First-principles data

Task: estimate the r²SCAN result for the (21-34) surface of rhombohedral diindium trioxide in R-3.
Answer: E_surf 1.26 J m-2

Task: estimate the r2SCAN+rVV10 result for tetragonal barium yttrium oxide Ba4Y2O5 in P4/mmm (remark: the magnetic order is undecided).
Answer: net magnetic moment μ 0.09 μB/atom